At the LAK on r2SCAN geometries level, an O atom (bonded to 2 In and 2 Zn; 3.00 Å from the defect) at an O vacancy holding two H (charge +2; as one H on metal and a hydroxyl; the missing O was bonded to 1 In and 3 Zn; nearest metals Zn at 1.9 Å, Zn at 2.0 Å, Zn at 2.4 Å, In at 2.6 Å and Ga at 3.1 Å) in amorphous In-Ga-Zn oxide (In:Ga:Zn = 1:1:4) (remark: such values missed their lab check; a learned potential made the glass) shows a quadrupole coupling C_Q of ¹⁷O of 3.33 MHz.
According to optB88-vdW//rev-vdW-DF2, atomic hydrogen overlayer on the rhodium (211) surface (1.07 nm² of surface per periodic cell) has a mean formation energy per adsorbate (20.6 per nm², against H2(g)) of -0.35 eV, a mean formation energy per adsorbate (22.5 per nm², against H2(g)) of -0.31 eV and a mean formation energy per adsorbate (23.4 per nm², against H2(g)) of -0.29 eV.
At the ωB97X-D3(BJ) level, the TS of Si(CH3)3(OCH3) + Si(OOH)(OSiH3)3 → Si(CH3)3(OOSi(OSiH3)3) + CH3OH (gas phase) (singlet path; second reactant: a molecular model of a hydroperoxide; surface modeled: silica) shows a H-O distance (forming bond) of 1.01 Å and a H-O Mayer bond order (forming bond) of 0.78.
At the HSE06 level, interstitial F in rutile TiO2 (P42/mnm) (with the pure elements as reservoirs) (remark: a lower state may be missing; the guest may have taken a host atom's site; not checked against measurements) shows a formation energy with Fermi level in mid gap of 0.12 eV, a most stable charge with Fermi level in mid gap of 1 e and a formation energy with Fermi level at valence band top (charge +1) of -1.59 eV.
According to r2SCAN+rVV10 with HSE06 band edges, an interstitial Cu atom (Cu_i) in zinc-blende InP (growth conditions chosen to minimise the dopant's formation energy, Cu chemical potential 0 eV referenced to the element) (remark: a lower state may be missing; not checked against measurements) has a formation energy with Fermi level at valence band top (charge +1) of 0.32 eV and a formation energy with Fermi level in mid gap of 1.03 eV.
At the harmonic transition-state theory on RPBE//rev-vdW-DF2 level, CH3NHCH(a) → CH3NHC(a) + H(a) on the Ni(111) facet shows a log10 of the forward rate constant in s⁻¹ (200 °C) of 13.0, a log10 of the forward rate constant in s⁻¹ (300 °C) of 13.1, a log10 of the forward rate constant in s⁻¹ (400 °C) of 13.1 and a log10 of the backward rate constant in s⁻¹ (300 °C, per site at unit coverages) of 4.1.
At the LAK on r2SCAN geometries level, InGaZnO4 (R3m) with Sb on 11.1% of the Zn sites (1.4×10²¹ cm⁻³) (crystal with Ga and Zn in separate layers, periodic array of neutral dopants, at the undoped r2SCAN lattice, no spin-orbit coupling) (remark: not checked against measurements) shows a calculated mean energy of the impurity band in the gap (above the valence band edge) of 1.43 eV, a calculated bottom of the impurity band in the gap (above the valence band edge) of 1.06 eV, a calculated top of the impurity band in the gap (above the valence band edge) of 1.51 eV, a filling of the impurity band in the gap of 100 %, a share on Sb of the impurity band in the gap of 30 % and a share on Sb's neighbors of the impurity band in the gap of 48 %.
According to RPBE, a single W adatom on bare NiSi(010), in the setting Pnma, whose b is the shortest axis (remark: the same calculation in r2SCAN+rVV10 missed its lab check on metal adatoms; the thin slab distorts; the surface is metastable, as it has a lower form) has an adsorption energy from the free atom (negative if bound) of -6.327 eV.